Computed values

Ca-Cu-In compound CaCu4In (F-43m), +1.5% uniaxial strain along [001] | GGA-PBEsol | volume: 15.2 Å³ per atom
RbK2NaI4 (rubidium potassium sodium iodide) (P2/m) | LDA | hole mass (harmonic mean over directions): 0.813 m_e